reaction Ru(chd)(CO)3* → Ru(chd)(CO)2* + CO* on Al-terminated RuAl(100), chd: 1,3-cyclohexadiene / optB88-vdW//rev-vdW-DF2 (remark: the same calculation in rev-vdW-DF2 missed its lab check; DFT didn't follow the whole path) / transition-state energy referenced to the vapor-phase reactant: -1.06 eV
the reaction Cu(acac)2* → Cu(CH3C(O)CHC(CH2)O)(acac)* + H* on Al-terminated θ-CuAl2(001) precovered with 21.9 Cu per nm², 1.83 nm² cell, acac: acetylacetonate / rev-vdW-DF2 (remark: this method missed its lab check on clean surfaces' barriers; counts from the reactant's rearranged layer; the top may be too high, as its layer is in a higher form than the reactant's; the layer is metastable) / transition-state energy referenced to the vapor-phase reactant: -2.50 eV
reaction Ir(EtCp)(cod)* → Ir(cyclo[C(CHCH3)CHCHCHCH])(cod)* + H* on Ir(111) precovered with 0.6 (EtCp) per nm², 1.61 nm² cell, cod: 1,5-cyclooctadiene / RPBE//rev-vdW-DF2 (remark: any barrier to entering the layer is left out) / transition-state energy referenced to the vapor-phase reactant: 1.66 eV
the reaction H2* → 2 H* on Si-terminated tetragonal MoSi2(112) precovered with 16.9 Si per nm², 1.24 nm² cell / r2SCAN+rVV10//rev-vdW-DF2 (remark: the same calculation in rev-vdW-DF2 missed its lab check on clean surfaces' barriers; the layer has a lower arrangement that the search missed; the surface itself rearranges; counts from the reactant's rearranged layer) / transition-state energy referenced to the vapor-phase reactant: 0.69 eV / change in apparent activation energy relative to the clean surface, both measured from the gas phase: 0.08 eV
the reaction Mo(CH2CHCH2)Cp(CO)2* → Mo(cyclo[CCHCHCHCH])(CH2CHCH2)(CO)2* + H* on Mo(110) precovered with 4.6 H per nm², 1.75 nm² cell / rev-vdW-DF2 (remark: this method missed its lab check on clean surfaces' barriers; the barrier may be far too high, as the path may not begin at the reactant's lowest pose) / transition-state energy referenced to the vapor-phase reactant: -4.04 eV / change in apparent activation energy relative to the clean surface, both measured from the gas phase: 0.18 eV
TiI4* → TiI3* + I* on C49 TiSi2(021) (Si-terminated, a < c < b setting) / r2SCAN+rVV10//rev-vdW-DF2 (remark: the same calculation in rev-vdW-DF2 missed its lab check; the saddle has no imaginary mode on a rigid slab; the surface itself rearranges; it probably has a faster way to split) / transition-state energy referenced to the vapor-phase reactant: -1.99 eV
reaction NbH3Cp2* → NbH2Cp2* + H* on Si-terminated NbSi2(10-12) precovered with 4.9 I per nm², 2.05 nm² cell / optB88-vdW//rev-vdW-DF2 (remark: the same calculation in rev-vdW-DF2 missed its lab check on clean surfaces' barriers; the barrier may be far too high, as the path may not begin at the reactant's lowest pose; the layer rearranges into a higher form than its reference, and a lower one may exist) / transition-state energy referenced to the vapor-phase reactant: 0.67 eV / change in apparent activation energy relative to the clean surface, both measured from the gas phase: 1.80 eV
reaction Ru(acac)3* → Ru(CH3C(O)CHC(CH2)O)(acac)2* + H* on Ru(0001) precovered with 3.8 NH per nm², 1.59 nm² cell, acac: acetylacetonate / r2SCAN+rVV10//rev-vdW-DF2 (remark: the same calculation in rev-vdW-DF2 missed its lab check on clean surfaces' barriers; any barrier to entering the layer is left out) / transition-state energy referenced to the vapor-phase reactant: -2.72 eV
reaction Rh(acac)(cod)* → Rh(CH3C(O)CHC(CH2)O)(cod)* + H* on Rh(111) precovered with 3.8 NH per nm², 1.57 nm² cell, acac: acetylacetonate, cod: 1,5-cyclooctadiene / rev-vdW-DF2 (remark: this method missed its lab check on clean surfaces' barriers; the barrier may be too high, as the path starts above the reactants' lowest state; any barrier to entering the layer is left out) / transition-state energy referenced to the vapor-phase reactant: -1.17 eV
the reaction Ni(CO)4* → Ni(CO)3* + CO* on Al/Ni-terminated NiAl(110) precovered with 5.3 CH3 per nm², 0.94 nm² cell / rev-vdW-DF2 (remark: this method missed its lab check on clean surfaces' barriers; counts from the reactant's rearranged layer; the top may be too high, as its layer is in a higher form than the reactant's; any barrier to entering the layer is left out) / transition-state energy referenced to the vapor-phase reactant: -0.29 eV
CH3CH(CH3)NCHCHNH(a) → CH3CH(CH3)NCHCHN(a) + H(a) on NiSi(111)-Ni/Si / r2SCAN+rVV10//rev-vdW-DF2 (remark: the same calculation in rev-vdW-DF2 missed its lab check) / transition-state energy referenced to the vapor-phase reactant: -2.67 eV
the reaction SiF3CH3* → CH3* + SiF3* on Si-terminated MnP-type RhSi(011) (axes b < a < c) / RPBE//rev-vdW-DF2 / transition-state energy referenced to the vapor-phase reactant: 1.98 eV
elementary step Al(C2H5)2Br* + * → Al(C2H5)2* + Br* on Al3Ti(110) with Al termination / optB88-vdW//rev-vdW-DF2 (remark: the same calculation in rev-vdW-DF2 missed its lab check; only an estimate, as no saddle converged; a reactant or product has no intact minimum) / transition-state energy referenced to the vapor-phase reactant: -1.38 eV
SiCl3CH3(a) → SiCl2CH3(a) + Cl(a) on CoSi(100)-Co/Si / RPBE//rev-vdW-DF2 (remark: DFT didn't follow the whole path) / transition-state energy referenced to the vapor-phase reactant: 0.78 eV
the reaction CoCp(CO)2* → Co(cyclo[CCHCHCHCH])(CO)2* + H* on Al/Co-terminated CoAl(110) / r2SCAN+rVV10//rev-vdW-DF2 (remark: the same calculation in rev-vdW-DF2 missed its lab check; it probably has a faster way to split; the slab's lower magnetic state isn't used) / transition-state energy referenced to the vapor-phase reactant: -3.14 eV
TiSi(210) surface reaction Si3H8* → SiH3SiH2SiH2* + H* (Si-terminated slab, cell edges b < c < a) / r2SCAN+rVV10//rev-vdW-DF2 (remark: the same calculation in rev-vdW-DF2 missed its lab check; it probably has a faster way to split) / transition-state energy referenced to the vapor-phase reactant: -2.27 eV
surface step SiCl3F(ads) → SiCl3(ads) + F(ads) on CsCl-structured RuSi(110) with mixed Ru/Si termination / RPBE//rev-vdW-DF2 (remark: the path may rise further; only an estimate, as no saddle converged) / transition-state energy referenced to the vapor-phase reactant: 1.64 eV
the reaction SiCl3OC(CH3)(CHC(CH3)(O))* → acac* + SiCl3* on Si-terminated NiSi2(111), acac: acetylacetonate / r2SCAN+rVV10//rev-vdW-DF2 (remark: the same calculation in rev-vdW-DF2 missed its lab check; only an estimate, as no saddle converged) / transition-state energy referenced to the vapor-phase reactant: -0.47 eV
the reaction Ta((CH3)3CN)(N(CH3)2)3* → Ta(CH3C(CH2)(CH3)N)(N(CH3)2)3* + H* on Al-terminated Al3Ta(110) / RPBE//rev-vdW-DF2 / transition-state energy referenced to the vapor-phase reactant: 1.82 eV
decomposition of surface-bound SiBr3CH3 to surface-bound SiBr2CH3 and bromine adatom on W(110) / RPBE//rev-vdW-DF2 / transition-state energy referenced to the vapor-phase reactant: 0.50 eV
surface reaction SiHF3* → SiHF2* + F* on the Si-terminated PtSi(011) surface (axes b < a < c) / RPBE//rev-vdW-DF2 / transition-state energy referenced to the vapor-phase reactant: 1.21 eV
SiI3N(C(CH3)(NCH3))(CH3)_ads → SiI2N(C(CH3)(NCH3))(CH3)_ads + I_ads on IrSi(011) (Si termination, b < a < c) / optB88-vdW//rev-vdW-DF2 (remark: the same calculation in rev-vdW-DF2 missed its lab check) / transition-state energy referenced to the vapor-phase reactant: -1.57 eV
HCN(a) → CN(a) + H(a) on HfN(100)-Hf/N / rev-vdW-DF2 (remark: this method missed its lab check) / transition-state energy referenced to the vapor-phase reactant: -0.97 eV
dissociation of adsorbed SiH3OC(CH3)(CHC(CH3)(O)) into adsorbed acetylacetonate (acac) and adsorbed SiH3 on the Co/Si-terminated (110) surface of CoSi2, acac: acetylacetonate / r2SCAN+rVV10//rev-vdW-DF2 (remark: the same calculation in rev-vdW-DF2 missed its lab check; it probably has a faster way to split) / transition-state energy referenced to the vapor-phase reactant: -1.13 eV